| compound | case | theory | remark | result |
|---|---|---|---|---|
| amorphous Si3N4 with 4.3 NH2 and 4.3 NH per nm² | reaction N-H* + Si2Cl6 → N-Si(SiCl3)Cl2* + HCl, 1.16 nm² cell, gas at 10 Pa | transition-state theory on HSE06-D3(BJ)//r²SCAN+rVV10 | r2SCAN+rVV10 missed its lab check on sticking probabilities; includes a surface proton's move; its edge-sharing tetrahedra may be unusually reactive; one patch of a glass that a learned potential made; the adsorbed by-product has given its proton to another atom; the slab has a lower form | log10 of the net rate per site in s⁻¹ at 150 °C, ignoring competing reactions 4.1; log10 of the net rate per site in s⁻¹ at 250 °C, ignoring competing reactions 4.1; log10 of the net rate per site in s⁻¹ at 350 °C, ignoring competing reactions 3.6; log10 of the net rate per site in s⁻¹ at 450 °C, ignoring competing reactions 2.8 |
| amorphous oxide with a metal composition of In:Ga:Zn = 4:2:3 | O atom (bonded to 2 In and 1 Zn; 2.62 Å from the defect) at an O vacancy holding two H (charge 0; as two H on metals; the missing O was bonded to 4 In; nearest metals In at 2.1 Å, In at 2.2 Å, In at 2.6 Å, In at 2.6 Å and In at 3.3 Å) | r2SCAN | not checked against measurements; a learned potential made the glass; with the core hole its sign may differ | initial-state contribution to the O 1s binding energy shift from the average over O atoms in the defect-free film -0.30 eV; change in the atom's initial-state O 1s binding energy on introducing the defect 0.33 eV |